DFT results

[rev-vdW-DF2] the reaction 2 RuH2(PF3)4(g) + 3 SiH4(g) → Ru2Si3(s) + 8 PF3(g) + 8 H2(g) (remark: this method missed its lab check, putting depositions too far uphill): electronic contribution to the reaction energy = 0.65 eV, ΔrG at 200 °C, pi = 1 bar for every gas = -7.22 eV, ΔrG at 300 °C, pi = 1 bar for every gas = -8.69 eV, ΔrG at 400 °C, pi = 1 bar for every gas = -10.17 eV
[rev-vdW-DF2] the reaction Ti(N(CH3)2)3Cp(g) + 2 Al(CH3)2Cl(g) + 15/2 H2(g) → TiAl(s) + Al(CH3)Cl2(g) + 3 HCN(g) + 11 CH4(g) (remark: this method missed its lab check, putting depositions too far uphill): electronic contribution to the reaction energy = -2.38 eV, ΔrG at 200 °C, pi = 1 bar for every gas = -5.07 eV, ΔrG at 300 °C, pi = 1 bar for every gas = -5.76 eV, ΔrG at 400 °C, pi = 1 bar for every gas = -6.40 eV
[optB88-vdW//rev-vdW-DF2] reaction Co(acac)2(g) + 2 SiH4(g) → CoSi2(s) + CH3CHCHC(CH3)O(g) + CH3CCH(g) + HCHO(g) + CO(g) + 3 H2(g) + H2O(g), acac: acetylacetonate (remark: this method missed its lab check, putting depositions too far uphill): electronic contribution to the reaction energy = 2.54 eV, ΔrG at 200 °C, pi = 1 bar for every gas = -1.26 eV, ΔrG at 300 °C, pi = 1 bar for every gas = -1.99 eV, ΔrG at 400 °C, pi = 1 bar for every gas = -2.73 eV
[optB88-vdW//rev-vdW-DF2] reaction Ni(Me-amd)2(g) + 2 SiH3N(CH3)2(g) → NiSi2(s) + 2 CH3NC(CH3)NCH2(g) + 2 CH3NCH2(g) + 5 H2(g), Me-amd: N,N'-dimethylacetamidinate (remark: this method missed its lab check, putting depositions too far uphill): electronic contribution to the reaction energy = 3.67 eV, ΔrG at 200 °C, pi = 1 bar for every gas = -0.78 eV, ΔrG at 300 °C, pi = 1 bar for every gas = -1.54 eV, ΔrG at 400 °C, pi = 1 bar for every gas = -2.32 eV
[RPBE//rev-vdW-DF2] the reaction TiBr4(g) + 3/2 NH3(g) → TiN(s) + 1/4 NHNH(g) + 4 HBr(g) (remark: this method missed its lab check, putting depositions too far uphill): electronic contribution to the reaction energy = 3.34 eV, ΔrG at 200 °C, pi = 1 bar for every gas = 1.94 eV, ΔrG at 300 °C, pi = 1 bar for every gas = 1.74 eV, ΔrG at 400 °C, pi = 1 bar for every gas = 1.54 eV
[optB88-vdW//rev-vdW-DF2] reaction 17/2 CoSi2(s) + Co(CH2CHCH2)(CO)3(g) → 19/2 CoSi(s) + 3/2 SiO2(s) + 6 SiC(s) + 5/2 H2(g) (remark: this method missed its lab check, putting depositions too far uphill): electronic contribution to the reaction energy = -12.02 eV, ΔrG at 200 °C, pi = 1 bar for every gas = -12.09 eV, ΔrG at 300 °C, pi = 1 bar for every gas = -12.01 eV, ΔrG at 400 °C, pi = 1 bar for every gas = -11.93 eV
[rev-vdW-DF2] reaction 21/13 Al3Ta(s) + Al(C2H5)3(g) → 19/13 Al4C3(s) + 21/13 TaC(s) + 15/2 H2(g) (remark: this method missed its lab check, putting depositions too far uphill): electronic contribution to the reaction energy = -0.41 eV, ΔrG at 200 °C, pi = 1 bar for every gas = -5.11 eV, ΔrG at 300 °C, pi = 1 bar for every gas = -5.76 eV, ΔrG at 400 °C, pi = 1 bar for every gas = -6.42 eV
[RPBE//rev-vdW-DF2] reaction 2 Al(CH3)3(g) + MoO2F2(g) → Mo(s) + 2 AlF(g) + 2 CO(g) + 3 H2(g) + 4 CH3(g) (remark: this method missed its lab check, putting depositions too far uphill): electronic contribution to the reaction energy = 11.55 eV, ΔrG at 200 °C, pi = 1 bar for every gas = 5.63 eV, ΔrG at 300 °C, pi = 1 bar for every gas = 4.60 eV, ΔrG at 400 °C, pi = 1 bar for every gas = 3.57 eV
[RPBE//rev-vdW-DF2] reaction Ru(s) + RuO4(g) → 2 RuO2(s) (remark: this method missed its lab check, putting depositions too far uphill): electronic contribution to the reaction energy = -1.54 eV, ΔrG at 200 °C, pi = 1 bar for every gas = -0.41 eV, ΔrG at 300 °C, pi = 1 bar for every gas = -0.18 eV, ΔrG at 400 °C, pi = 1 bar for every gas = 0.04 eV
[r2SCAN+rVV10//rev-vdW-DF2] reaction 5 PtSi(s) + Pt(acac)2(g) → 3 Pt2Si(s) + 2 SiO2(s) + 13/2 C(s) + 7/2 CH4(g), acac: acetylacetonate (remark: this method missed its lab check, putting depositions too far uphill): electronic contribution to the reaction energy = -14.50 eV, ΔrG at 200 °C, pi = 1 bar for every gas = -15.54 eV, ΔrG at 300 °C, pi = 1 bar for every gas = -15.71 eV, ΔrG at 400 °C, pi = 1 bar for every gas = -15.87 eV
[r2SCAN+rVV10//rev-vdW-DF2] reaction Ru(acac)2(CO)2(g) + 2 CH3OH(g) → Ru(s) + 9/2 C2H4(g) + 3 CO2(g) + 2 HCHO(g), acac: acetylacetonate (remark: this method missed its lab check, putting depositions too far uphill): electronic contribution to the reaction energy = 5.21 eV, ΔrG at 200 °C, pi = 1 bar for every gas = 0.01 eV, ΔrG at 300 °C, pi = 1 bar for every gas = -0.94 eV, ΔrG at 400 °C, pi = 1 bar for every gas = -1.89 eV
[RPBE//rev-vdW-DF2] reaction 9 RhSi(s) + Si3H8(g) → 3 Rh3Si4(s) + 4 H2(g) (remark: not checked against measurements): electronic contribution to the reaction energy = -0.39 eV, ΔrG at 200 °C, pi = 1 bar for every gas = -1.83 eV, ΔrG at 300 °C, pi = 1 bar for every gas = -2.09 eV, ΔrG at 400 °C, pi = 1 bar for every gas = -2.36 eV
[optB88-vdW//rev-vdW-DF2] reaction 1/2 [IrCl3]2(g) + 3/2 H2(g) → Ir(s) + 3 HCl(g) (remark: this method missed its lab check, putting depositions too far uphill): electronic contribution to the reaction energy = -1.69 eV, ΔrG at 200 °C, pi = 1 bar for every gas = -2.38 eV, ΔrG at 300 °C, pi = 1 bar for every gas = -2.52 eV, ΔrG at 400 °C, pi = 1 bar for every gas = -2.66 eV
[RPBE//rev-vdW-DF2] reaction IrCl(CO)3(g) + SiH3CH3(g) → IrSi(s) + 3 CO(g) + H2(g) + CH3(g) + HCl(g) (remark: this method missed its lab check, putting depositions too far uphill): electronic contribution to the reaction energy = 2.75 eV, ΔrG at 200 °C, pi = 1 bar for every gas = -0.04 eV, ΔrG at 300 °C, pi = 1 bar for every gas = -0.56 eV, ΔrG at 400 °C, pi = 1 bar for every gas = -1.07 eV
[rev-vdW-DF2] the reaction RhF6(g) + 3 CH3CH2OH(g) → Rh(s) + 3 CH3CHO(g) + 6 HF(g) (remark: this method missed its lab check, putting depositions too far uphill): electronic contribution to the reaction energy = -4.65 eV, ΔrG at 200 °C, pi = 1 bar for every gas = -8.58 eV, ΔrG at 300 °C, pi = 1 bar for every gas = -9.31 eV, ΔrG at 400 °C, pi = 1 bar for every gas = -10.04 eV
[r2SCAN+rVV10//rev-vdW-DF2] reaction Co(CH2CHCH2)(CO)3(g) → Co(s) + 1/2 C2H4(g) + C2H2(g) + 3 CO(g) + 1/2 H2(g) (remark: this method missed its lab check, putting depositions too far uphill): electronic contribution to the reaction energy = 5.01 eV, ΔrG at 200 °C, pi = 1 bar for every gas = 1.88 eV, ΔrG at 300 °C, pi = 1 bar for every gas = 1.31 eV, ΔrG at 400 °C, pi = 1 bar for every gas = 0.74 eV
[RPBE//rev-vdW-DF2] the reaction Ni(CH2CHCH2)2(g) + H2(g) → Ni(s) + 2 CH3CHCH2(g) (remark: this method missed its lab check, putting depositions too far uphill): electronic contribution to the reaction energy = -1.68 eV, ΔrG at 200 °C, pi = 1 bar for every gas = -1.75 eV, ΔrG at 300 °C, pi = 1 bar for every gas = -1.80 eV, ΔrG at 400 °C, pi = 1 bar for every gas = -1.85 eV
[optB88-vdW//rev-vdW-DF2] 1:3 reaction of gaseous MoCl4 and SiH3N(CH3)2 yielding one formula unit of solid MoSi2 plus SiCl4(g), 3 CH3NCH2(g) and 6 H2(g) (remark: this method missed its lab check, putting depositions too far uphill): electronic contribution to the reaction energy = 0.58 eV, ΔrG at 200 °C, pi = 1 bar for every gas = -3.25 eV, ΔrG at 300 °C, pi = 1 bar for every gas = -3.91 eV, ΔrG at 400 °C, pi = 1 bar for every gas = -4.57 eV
[RPBE//rev-vdW-DF2] reaction Ir(CH2CHCH2)3(g) + AlI3(g) + 3/2 H2(g) → IrAl(s) + 3 CH3CHCH2(g) + 3/2 I2(g) (remark: this method missed its lab check, putting depositions too far uphill): electronic contribution to the reaction energy = -1.69 eV, ΔrG at 200 °C, pi = 1 bar for every gas = -2.56 eV, ΔrG at 300 °C, pi = 1 bar for every gas = -2.78 eV, ΔrG at 400 °C, pi = 1 bar for every gas = -2.99 eV
[rev-vdW-DF2] reaction Rh(s) + Al(CH3)3(g) → RhAl(s) + 3/4 C(s) + 9/4 CH4(g) (remark: this method missed its lab check, putting depositions too far uphill): electronic contribution to the reaction energy = -3.41 eV, ΔrG at 200 °C, pi = 1 bar for every gas = -3.72 eV, ΔrG at 300 °C, pi = 1 bar for every gas = -3.79 eV, ΔrG at 400 °C, pi = 1 bar for every gas = -3.85 eV
[r2SCAN+rVV10//rev-vdW-DF2] the reaction TaCp(CO)4(g) + 3/2 [AlI3]2(g) + 5 H2(g) → Al3Ta(s) + CpH(g) + 4 CO(g) + 9 HI(g) (remark: this method missed its lab check, putting depositions too far uphill): electronic contribution to the reaction energy = 12.97 eV, ΔrG at 200 °C, pi = 1 bar for every gas = 7.91 eV, ΔrG at 300 °C, pi = 1 bar for every gas = 6.95 eV, ΔrG at 400 °C, pi = 1 bar for every gas = 6.02 eV
[optB88-vdW//rev-vdW-DF2] reaction Pt(acac)2(g) + SiH4(g) → PtSi(s) + 2 CH3C(O)CHCCH2(g) + H2(g) + 2 H2O(g), acac: acetylacetonate (remark: this method missed its lab check, putting depositions too far uphill): electronic contribution to the reaction energy = 1.03 eV, ΔrG at 200 °C, pi = 1 bar for every gas = -1.60 eV, ΔrG at 300 °C, pi = 1 bar for every gas = -2.11 eV, ΔrG at 400 °C, pi = 1 bar for every gas = -2.63 eV
[r2SCAN+rVV10//rev-vdW-DF2] reaction 1/4 NiSi(s) + SiHCl3(g) → 1/4 NiSi2(s) + 3/4 SiCl4(g) + 1/2 H2(g) (remark: not checked against measurements): electronic contribution to the reaction energy = -0.03 eV, ΔrG at 200 °C, pi = 1 bar for every gas = -0.10 eV, ΔrG at 300 °C, pi = 1 bar for every gas = -0.11 eV, ΔrG at 400 °C, pi = 1 bar for every gas = -0.12 eV
[optB88-vdW//rev-vdW-DF2] reaction 1/2 [RhCl(PF3)2]2(g) + SiHCl3(g) + 3/2 H2(g) → RhSi(s) + 2 PF3(g) + 4 HCl(g) (remark: this method missed its lab check, putting depositions too far uphill): electronic contribution to the reaction energy = 2.00 eV, ΔrG at 200 °C, pi = 1 bar for every gas = -0.34 eV, ΔrG at 300 °C, pi = 1 bar for every gas = -0.79 eV, ΔrG at 400 °C, pi = 1 bar for every gas = -1.23 eV
[rev-vdW-DF2] reaction 2 Ni(Me-amd)2(g) + 1/2 Si2H6(g) → Ni2Si(s) + 4 CH3NC(CH3)NCH2(g) + 7/2 H2(g), Me-amd: N,N'-dimethylacetamidinate (remark: this method missed its lab check, putting depositions too far uphill): electronic contribution to the reaction energy = 1.80 eV, ΔrG at 200 °C, pi = 1 bar for every gas = -2.15 eV, ΔrG at 300 °C, pi = 1 bar for every gas = -2.83 eV, ΔrG at 400 °C, pi = 1 bar for every gas = -3.51 eV
[RPBE//rev-vdW-DF2] reaction Co(EtCp)2(g) + 2 Al(CH3)2Cl(g) + 11/2 H2(g) → CoAl(s) + Al(CH3)Cl2(g) + 7 C2H4(g) + 2 CH3(g) + CH4(g) (remark: this method missed its lab check, putting depositions too far uphill): electronic contribution to the reaction energy = 2.12 eV, ΔrG at 200 °C, pi = 1 bar for every gas = 0.16 eV, ΔrG at 300 °C, pi = 1 bar for every gas = -0.34 eV, ΔrG at 400 °C, pi = 1 bar for every gas = -0.81 eV
[r2SCAN+rVV10//rev-vdW-DF2] reaction 31 Mo(s) + Mo((CH3)3CN)2(N(CH3)2)2(g) → 12 Mo2C(s) + 4 Mo2N(s) + 15 H2(g) (remark: this method missed its lab check, putting depositions too far uphill): electronic contribution to the reaction energy = -3.87 eV, ΔrG at 200 °C, pi = 1 bar for every gas = -15.22 eV, ΔrG at 300 °C, pi = 1 bar for every gas = -16.82 eV, ΔrG at 400 °C, pi = 1 bar for every gas = -18.49 eV
[optB88-vdW//rev-vdW-DF2] reaction 5 Nb(CH3)3Cl2(g) + 3/2 Si2Cl6(g) + 17 H2(g) → Nb5Si3(s) + 15 CH4(g) + 19 HCl(g) (remark: this method missed its lab check, putting depositions too far uphill): electronic contribution to the reaction energy = -2.98 eV, ΔrG at 200 °C, pi = 1 bar for every gas = -7.59 eV, ΔrG at 300 °C, pi = 1 bar for every gas = -8.79 eV, ΔrG at 400 °C, pi = 1 bar for every gas = -9.92 eV
[RPBE//rev-vdW-DF2] reaction 3 IrF6(g) + 19 SiH2I2(g) → Ir3Si5(s) + 9/2 SiF4(g) + 19/2 SiI4(g) + 19 H2(g) (remark: this method missed its lab check, putting depositions too far uphill): electronic contribution to the reaction energy = -42.32 eV, ΔrG at 200 °C, pi = 1 bar for every gas = -46.47 eV, ΔrG at 300 °C, pi = 1 bar for every gas = -47.23 eV, ΔrG at 400 °C, pi = 1 bar for every gas = -48.02 eV
[RPBE//rev-vdW-DF2] TiF4(g) + 4 SiH3N(CH3)2(g) → TiSi2(s) + 4 CH3NCH2(g) + 2 SiF2(g) + 8 H2(g) (remark: this method missed its lab check, putting depositions too far uphill): electronic contribution to the reaction energy = 7.10 eV, ΔrG at 200 °C, pi = 1 bar for every gas = 0.66 eV, ΔrG at 300 °C, pi = 1 bar for every gas = -0.47 eV, ΔrG at 400 °C, pi = 1 bar for every gas = -1.61 eV
[rev-vdW-DF2] reaction SiHCl3(g) → 1/4 Si(s) + 3/4 SiCl4(g) + 1/2 H2(g) (remark: not checked against measurements): electronic contribution to the reaction energy = -0.01 eV, ΔrG at 200 °C, pi = 1 bar for every gas = -0.08 eV, ΔrG at 300 °C, pi = 1 bar for every gas = -0.09 eV, ΔrG at 400 °C, pi = 1 bar for every gas = -0.10 eV
[r2SCAN+rVV10//rev-vdW-DF2] reaction 2 Co(CO)4(g) + 1/2 Si2Cl6(g) + 3/2 H2(g) → Co2Si(s) + 8 CO(g) + 3 HCl(g) (remark: this method missed its lab check, putting depositions too far uphill): electronic contribution to the reaction energy = 6.14 eV, ΔrG at 200 °C, pi = 1 bar for every gas = 1.27 eV, ΔrG at 300 °C, pi = 1 bar for every gas = 0.34 eV, ΔrG at 400 °C, pi = 1 bar for every gas = -0.58 eV